First-principles data

At the PBEsol level, rhombohedral ordered Cd$_{0.5}$Hg$_{0.5}$Te [R3m] shows an atomic volume of 34.3 A^3/atom. According to r²SCAN, orthorhombic SnGeSi$_4$ [Imm2] (at 2 GPa) (remark: without LO-TO splitting) has a highest-frequency Γ mode without LO–TO splitting of 478 1/cm. According to PBEsol+SOC, CdCoCu4O6 [Pmm2] (remark: not the ground state) has an electronic density of states near the Fermi level (within about 0.4 eV) of 0.497 states/eV per atom, a largest local spin magnetic moment μ$_{spin}$ of 2.407 Bohr magnetons and a maximum absolute local orbital moment of 0.153 Bohr magnetons. According to PBEsol, rhombohedral Cd$_4$HgSSe$_4$ [R3m] ((0001) biaxial strain, ε = -0.8%) has a lowest optical phonon frequency at Γ (imaginary shown as negative) of 19.91 1/cm.